Computed values

Within r2SCAN+rVV10 shifted to the HSE06 gap, NaSr2PuTe4 in P2/m is found to have a long-wavelength limit of the optical refractive index n$_∞$ of 2.45, an ε$_{inf}$ of 6.00, a RI at 589 nm of 2.69, a Δn(λ → ∞) of 0.109, a refractive-index anisotropy at 589 nm of 0.216 and an E$_{onset}$ (direct absorption, α = 1/μm) of 1.82 eV.
Within r2SCAN, TmMoO$_4$Br in P$\bar{1}$, #2 is found to have a cell volume per atom of 17.2 Å^3/atom.
La2Ga2Ge in C2/m was studied in r2SCAN, where its number of electrons in occupied 5d states per La atom equals 2.1, its centroid of the occupied La 5d PDOS (E$_F$ = 0) equals -1.83 eV, its number of electrons in occupied 4f states per La atom equals 0.1, its centroid of the occupied La 4f PDOS (E$_F$ = 0) equals -1.50 eV, its number of electrons in occupied 4s states per Ga atom equals 1.1 and its centroid of the occupied Ga 4s PDOS (E$_F$ = 0) equals -6.27 eV.
manganic oxide in R$\bar{3}$, #148 was studied in r2SCAN+U shifted to the HSE06 gap, where its ordinary-ray index of refraction at a wavelength of 589 nm equals 3.67 and its real part of the refractive index for E ∥ c at 589 nm equals 3.11. As measured, Mn2O3 (phase not stated) has a refractive index of 2.35 and a refractive index of 2.33 (at 589 nm).
Within r2SCAN+rVV10 shifted to the HSE06 gap, Te$_2$S$_3$Cl in P$\bar{1}$, #2 is found to have a theoretical blueshift of the absorption onset from the bandgap of 0.15 eV, an E$_{onset}$ (direct absorption, α = 10/μm) of 2.12 eV, an absorption coefficient at 589 nm from direct transitions of 8.7 per μm and a limiting efficiency of a 0.5-micrometre-thick solar cell based on the direct absorption spectrum of 23.4 %.
Within r2SCAN, IrGeAs in P2$_1$/c, #14 is found to have a main component V$_{zz}$ of the EFG tensor at Ge of -14.7 ×10²¹ V/m², an asymmetry parameter of the electric field gradient at Ge of 0.74, an abs(C$_Q$) for Ge of 69.7 MHz, a highest-frequency Ge NQR line of 11.1 MHz, a main component V$_{zz}$ of the EFG tensor at As of 16.8 ×10²¹ V/m² and an asymmetry parameter of the electric field gradient at As of 0.43.
Ni$_2$ZrGe in P6$_3$/mmc, #194 was studied in r2SCAN, where its elastic stiffness constant C$_{11}$ equals 304 GPa, its elastic stiffness constant C$_{12}$ equals 140 GPa, its elastic stiffness constant C$_{13}$ equals 107 GPa, its elastic stiffness constant C$_{33}$ equals 275 GPa and its elastic stiffness constant C$_{44}$ equals 85.2 GPa.
Within HSE06, CsPb in I4$_1$/acd, #142 is found to have a theoretical smallest direct band-gap energy E$_g$,dir of 0.86 eV, a theoretical band gap with SOC of 0.79 eV and a theoretical minimum direct band gap with spin-orbit coupling of 0.79 eV.
Within r2SCAN, Sr$_2$LaNbO$_6$ in P2$_1$/c, #14 is found to have a conduction-band density-of-states effective mass of 1.1 m0, an effective density of states at the conduction band edge at 300 K of 2.7e+19 cm^-3, an energy separation between the two lowest conduction bands of 0.10 eV, an effective hole mass of 5.5 m0, an effective hole mass for density of states calculations of 11 m0 and a N$_V$ (300 K) of 9.5e+20 cm^-3.
HfV$_6$Ge$_6$ in P6/mmm, #191 was studied in r2SCAN, where its plasma frequency ω$_p$ equals 2.35 eV, its √⟨v_F²⟩ equals 2.72 ×10⁵ m/s, its bulk resistivity × electron mean free path equals 26.6 ×10⁻¹⁶ Ω m², its minimum plasma frequency equals 2.16 eV, its largest principal plasma frequency equals 2.44 eV and its product of resistivity and electron mean free path along the most favourable axis equals 24.6 ×10⁻¹⁶ Ω m².
BaPt$_3$In$_2$ in P6/mmm, #191 was studied in r2SCAN, where its bulk modulus K equals 111 GPa.
FeNi$_5$Ir$_6$ in Immm, #71 was studied in r2SCAN, where its theoretical VBM–CBM gap equals 0.00 eV.
O6RuSbSr2 in P2_1/c was studied in r2SCAN, where its maximum integrated spin magnetization within an atomic sphere equals 0.63 μ_B and its altermagnetic stabilisation energy, min E$_{other}$ − min E$_{AM}$ equals -1.3 meV per magnetic atom.
Within r2SCAN+rVV10 shifted to the HSE06 gap, CsRbI2 in P4/mmm is found to have a long-wavelength limit of the optical refractive index n$_∞$ of 1.83, an ε$_{inf}$ of 3.36, a RI at 589 nm of 1.88, a Δn(λ → ∞) of 0.003, a refractive-index anisotropy at 589 nm of 0.003 and an Abbe's number of 26.
Within r2SCAN, La2Ni3RuSb4 in P-4m2 is found to have a G of 43.4 GPa, an elastic modulus (E) of 115 GPa, a Poisson ratio (ν) of 0.32, a crystal density of 8.38 g/cm³, a bulk modulus of elasticity of 108 GPa and a Ranganathan–Ostoja-Starzewski anisotropy index of 0.14.
NbVRh$_6$ in P4/mmm, #123 was studied in r2SCAN, where its average Nb Bader charge equals 1.50 e, its average V Bader charge equals 1.29 e and its average Rh Bader charge equals -0.47 e.